Computed values

Ti in the Σ19 (331)[1$\bar{1}$0] symmetrical tilt grain boundary of fcc Cu (0.9 solute atoms/nm²) was studied in RPBE (remark: the same calculation in r2SCAN missed its lab check), where its segregation energy from its most stable site in bulk Cu (negative if bound) (most stable site) equals -0.29 eV.